wet-etch step in which HF and H$_{3}$O⁺ in water jointly break the Si-Ge bond of the SiGe cluster model Si(OH)$_{3}$-GeH$_{3}$, extra explicit H2O: 3, etchant: 1 mol/L, preassociated, mechanism: associative
functional: ωB97M-V/C-PCM//B3LYP-D4
remark: this method missed its lab check; the change with temperature is unreliable; ωB97M-V's barriers for Ge and SiGe are far above those from measured etch rates
log10 of the per-bond transition state theory rate in s⁻¹ at 80 °C with 1 M preformed etchant complex: -2.2

HF-induced cleavage of the Si-C bond of SiF$_{3}$-CF$_{3}$ in water (cluster model of an as-deposited or plasma-treated low-k film), extra explicit waters: 3, etchant: 1 M, mechanism: associative
functional: ωB97M-V/C-PCM//B3LYP-D4
remark: this method missed its lab check; the change with temperature is unreliable
log10 of the pseudo-first-order Eyring rate constant per bond in s⁻¹ at 80 °C and 1 mol/L etchant: -2.9